Calculated properties

Compound	System	Functional	Remark	Result
an antiparallel bilayer of boron phosphide on WS2 in AbA Ba stacking	sites lettered from the bottom, anions in capitals, strained to a common lattice	rev-vdW-DF2 with spin-orbit coupling	not checked against measurements	valence band maximum at the K point with respect to the top-surface vacuum level -5.299 eV; share of the VBM partial charge density in layer 1 from the bottom 1 %; share of the VBM partial charge density in layer 2 from the bottom 99 %; conduction band edge at K with respect to the vacuum level above the slab -4.363 eV; layer 1 character of the conduction-band minimum (bottom layer = 1) 8 %; layer 2 character of the conduction-band minimum (bottom layer = 1) 92 %
an antiparallel bilayer of H-MoTe2 in AbA CbC stacking	sites lettered from the bottom, anions in capitals	DFT (LDA)	not checked against measurements	VBM relative to the vacuum level above -5.138 eV; E_CBM − E_vac (top side) -4.053 eV
180°-twisted heterobilayer of PtSe2 atop HfS2 with the stacking sequence AbC AcB	sites labeled bottom to top, uppercase for anions and lowercase for cations, strained to the same lattice parameter	HSE06 on r2SCAN+rVV10 geometries	not checked against measurements	absolute Γ-point VBM position (referenced to the vacuum above) -6.017 eV; share of the VBM partial charge density in layer 1 from the bottom 0.00 %; share of the VBM partial charge density in layer 2 from the bottom 100 %; CB edge position (M point) vs. top vacuum level -4.941 eV; layer 1 character of the conduction-band minimum (bottom layer = 1) 100 %; layer 2 character of the conduction-band minimum (bottom layer = 1) 0.00 %
a 5-layer stack of WSe2 in AbA BcB CaC AbA BaB stacking	sites lettered from the bottom, anions in capitals	optB86b-vdW	not checked against measurements	VBM relative to the vacuum level above -5.087 eV; E_CBM − E_vac (top side) -4.032 eV
antiparallel bilayer of GaS in AbbA BaaB stacking	registry given bottom first, anions in caps	r2SCAN+rVV10	not checked against measurements	energy of the top of the valence band measured from the vacuum level on the upper side, at 0.17 of the distance from Γ to K -6.198 eV; share of the VBM partial charge density in layer 1 from the bottom 50 %; share of the VBM partial charge density in layer 2 from the bottom 50 %; CB edge position (M point) vs. top vacuum level -3.832 eV; layer 1 character of the conduction-band minimum (bottom layer = 1) 50 %; layer 2 character of the conduction-band minimum (bottom layer = 1) 50 %
stack of α-In2Se3 (fourfold side up), α-In2Se3 (fourfold side down) and α-In2Se3 (fourfold side down) (bottom to top) in AcBbA BcCaB CaAbC stacking	registry given bottom first, anions in caps	rev-vdW-DF2 with spin-orbit coupling	not checked against measurements; rough, as the gap is nearly or fully closed	E_v relative to the top-surface vacuum level (maximum at k = 0.30 × ΓM from Γ) -6.456 eV; share of the VBM partial charge density in layer 1 from the bottom 0.00 %; share of the VBM partial charge density in layer 2 from the bottom 0.00 %; share of the VBM partial charge density in layer 3 from the bottom 100 %; conduction band edge at a fraction 0.08 of the path from Γ to K with respect to the vacuum level above the slab -6.471 eV; layer 1 character of the conduction-band minimum (bottom layer = 1) 2 %
parallel bilayer PtS2 with AbC BcA stacking	registry given bottom first, anions in caps	r2SCAN+rVV10	not checked against measurements	energy of the top of the valence band measured from the vacuum level on the upper side, at 0.27 of the distance from Γ to K -6.251 eV; share of the VBM partial charge density in layer 1 from the bottom 50 %; share of the VBM partial charge density in layer 2 from the bottom 50 %; conduction band edge at a fraction 0.73 of the path from Γ to K with respect to the vacuum level above the slab -4.807 eV; layer 1 character of the conduction-band minimum (bottom layer = 1) 50 %; layer 2 character of the conduction-band minimum (bottom layer = 1) 50 %
a 5-layer stack of BN in Ab Ca Ab Ca Ab stacking	sites lettered from the bottom, anions in capitals	HSE06 on r2SCAN+rVV10 geometries	not checked against measurements	energy of the top of the valence band measured from the vacuum level on the upper side, at 0.95 of the distance from Γ to K -6.550 eV; share of the VBM partial charge density in layer 1 from the bottom 6 %; share of the VBM partial charge density in layer 2 from the bottom 38 %; share of the VBM partial charge density in layer 3 from the bottom 13 %; share of the VBM partial charge density in layer 4 from the bottom 38 %; share of the VBM partial charge density in layer 5 from the bottom 6 %